DFT results

When oxygen incorporated interstitially at the asymmetric Σ75 (3 -4 0)/(2 -11 10) interface between CsCl-type RuAl grains misoriented by 52.2° (position 3 in the MLIP stability order of 127 sites (most stable = 1), coverage of 0.75 solute atoms per nm²) is calculated with LAK + Landauer transport (remark: the same calculation in r2SCAN missed its lab check on pure metals' clean boundaries), the change in specific resistance relative to the clean grain boundary is 0.12 fΩ m², the area-specific resistance is 1.53 fΩ m², the mean electron reflection probability for incidence from the (3 -4 0) grain is 67.4 %, the mean electron reflection probability for incidence from the (2 -11 10) grain is 67.6 % and the ballistic Landauer conductance per unit area is 0.4404 ×10¹⁵ S/m².